At the DFT-PBEsol level, Sr2AlAsO6 (Fm-3m) shows an ε$_s$ of 17.8. According to DFT-r2SCAN, ZnC4H4Se4 (C2) has an ε$_s$ of 5.0.